First-principles data

monoclinic ZrO2 [P21/c], interstitial H, charge 0, spin 1/2, about C1 symmetry, nucleus: Zr with 7 O at 2.05 to 2.30 Å, 5.71 Å from the atom with the most spin
functional: HSE
remark: hardly checked against measurements for such a metal; this charge is never the stable one; much of the isotropic part may be the PAW potential's error; the isotropic part is numerically unsure by about 3 MHz; the orbital term is left out, and may be large; the isotropic part lacks core polarization
isotropic component of the ⁹¹Zr hyperfine tensor: -6.02 MHz